crystal	space group	case	functional	remark	vertical emission energy if radiative (electron capture at charge +2) [eV]	vertical photoionization energy (electron release from charge +1) [eV]
monoclinic HfO2	P21/c	F on O's site next to a vacancy of O, on the O site with 3 Hf neighbours at a mean 2.08 Å and the O site with 3 Hf neighbours at a mean 2.08 Å, net spin 1 μB at charge +2 and 0 μB at charge +1, in a metastable form at charge +1	r2SCAN meta-GGA	the pair isn't bound at some charges; such energies were too low in their lab check	0.45	2.42